Simulation summary

* SiH₂Cl₂ adsorbed on the I-precovered Si-terminated C54-TiSi₂(111) surface (5.9 I/nm²), periodic surface cell of 1.36 square nanometres: optB88-vdW//rev-vdW-DF2 (remark: the same calculation in rev-vdW-DF2 missed its lab check on clean surfaces; the surface itself rearranges; the layer rearranges into a lower form than its reference) adsorption energy (negative if bound) -0.52 eV